We ran r²SCAN on Zr$_3$FeCu(100) surface (C2/m, No. 12) (15.7 Å thick) and found that its density of states within about 0.2 eV of the Fermi level is 0.912 states/eV per atom. We ran PBEsol on C replacing Ge in ordered Si$_{0.5}$Ge$_{0.25}$Sn$_{0.25}$ (Ama2, No. 40) (1-in-8 replacement) and found that its substitution energy is 1.7 eV.